{"formula": "intermetallic NiCu", "sg": "C2/m, no. 12", "case": "(001) face, film thickness 11.5 Å", "xc": "DFT (LDA)", "work function φ [eV]": 4.57}
{"formula": "intermetallic TiPt₇", "sg": "I4/mmm, no. 139", "case": "(100) face, film thickness 5.8 Å", "xc": "SG4", "work function φ [eV]": 5.26}
{"formula": "Ta₂CSb₂", "sg": "R3̄m, no. 166", "case": "two-dimensional (2D) nanosheet, 2 ML", "xc": "r2SCAN+D3(BJ)", "remark": "doubtful", "work function φ [eV]": 4.48}
{"formula": "BaLaTe₂ (barium lanthanum telluride)", "sg": "R3̄m, no. 166", "case": "(101̄0) face, film thickness 8.0 Å", "xc": "mTASK", "work function φ [eV]": 2.30}
{"formula": "PdPt₂Sb₂ (palladium platinum antimonide)", "sg": "R3̄m, no. 166", "case": "(112̄0) face, film thickness 8.0 Å", "xc": "hybrid DFT (HSE06)", "work function φ [eV]": 4.77}
{"formula": "intermetallic Mg₂Au₉", "sg": "C2/m, no. 12", "case": "(001) face, film thickness 12.4 Å", "xc": "DFT (PBEsol)", "work function φ [eV]": 4.88}
{"formula": "Ti₂CF₂", "case": "V_F× center in a sheet, 45-atom supercell", "xc": "DFT (r2SCAN)", "remark": "doubtful", "work function φ [eV]": 4.46}
{"formula": "Zr₂Ta₂WC₅ (zirconium tantalum tungsten carbide)", "sg": "C2/m, no. 12", "case": "(100) face, film thickness 18.4 Å", "xc": "DFT (r2SCAN)", "work function φ [eV]": 4.24}
{"formula": "Sc2Ru3In", "sg": "Cmmm", "case": "(100) surface, 8.8 Å film", "xc": "DFT (r2SCAN)", "work function φ [eV]": 4.32}
{"formula": "intermetallic Ba₃SrPt₃", "sg": "R3̄, no. 148", "case": "(0001) face, film thickness 12.0 Å", "xc": "DFT (PBEsol)", "work function φ [eV]": 2.08}
{"formula": "Ti₃Ta₂C₄ (titanium tantalum carbide)", "sg": "C2/m, no. 12", "case": "(001) face, film thickness 13.0 Å", "xc": "DFT (r2SCAN)", "work function φ [eV]": 3.78}
{"formula": "intermetallic Ta₂WAl", "sg": "P4/mmm, no. 123", "case": "(110) face, film thickness 7.0 Å", "xc": "r2SCAN+SOC", "work function φ [eV]": 4.90}
{"formula": "intermetallic Ti₂NbSn", "sg": "Ama2, no. 40", "case": "(110) face, film thickness 10.7 Å", "xc": "DFT (PBEsol)", "work function φ [eV]": 3.92}
{"formula": "intermetallic Ti₃ZnAl", "sg": "Cmcm, no. 63", "case": "(110) face, film thickness 7.6 Å", "xc": "HSE12", "work function φ [eV]": 3.57}
{"formula": "intermetallic Ni₂CuAl", "sg": "I4/mmm, no. 139", "case": "(100) face, film thickness 9.3 Å", "xc": "r2SCAN+rVV10", "work function φ [eV]": 4.75}
{"formula": "NiAs-type IrSb", "case": "(112̄0) face, film thickness 12.0 Å", "xc": "DFT (PBEsol)", "work function φ [eV]": 4.90}
{"formula": "intermetallic FeNi₄", "case": "(100)-cut slab, approximately 7 Å thick, {211} in cubic notation", "xc": "DFT (LDA)", "work function φ [eV]": 5.19}
{"formula": "YSc₂Te₄ (yttrium scandium telluride)", "sg": "C2/m, no. 12", "case": "(001) face, film thickness 6.4 Å", "xc": "HSE03", "work function φ [eV]": 4.85}
{"formula": "intermetallic CrRu₃", "sg": "P6₃/mmc, no. 194", "case": "(0001) face, film thickness 4.2 Å", "xc": "WC", "work function φ [eV]": 4.81}
{"formula": "Rh₂MoO₆ (rhodium molybdenum oxide)", "sg": "P4₂/mnm, no. 136", "case": "(001) face, film thickness 9.0 Å", "xc": "DFT (LDA)", "work function φ [eV]": 4.56}
{"formula": "MgVCo2", "sg": "P4/mmm", "case": "(110) surface, 8.1 Å film", "xc": "DFT (PBEsol)", "work function φ [eV]": 4.45}
{"formula": "HfS₂ (hafnium sulfide)", "case": "P_S center in a sheet, 1-in-24 replacement", "xc": "DFT (r2SCAN)", "remark": "doubtful", "work function φ [eV]": 6.65}
{"formula": "Fe2AgS3", "case": "(001) film, about 11 Å thick, with Se for the outermost S", "xc": "vdW-DF-cx", "remark": "doubtful", "work function φ [eV]": 5.07}
{"formula": "Ti₄InGeN₂", "sg": "P6̄m2, no. 187", "case": "(112̄0) face, film thickness 7.6 Å", "xc": "r2SCAN+SOC", "work function φ [eV]": 3.55}